At the r2SCAN level, Ba6V2W2O17 [R3m] shows a crystal density of 6.34 g/cc, a formation energy ΔEcp relative to the most competing phases of 55 meV/atom and a cohesive energy per atom of 6.13 eV per atom.
According to r2SCAN, rhombohedral CrIn2O6W [R-3] has a crystal density of 7.81 g/cc, a formation energy ΔEcp relative to the most competing phases of 265 meV/atom, a cohesive energy per atom of 5.08 eV per atom and a D(EF) of 0.27 per eV per atom.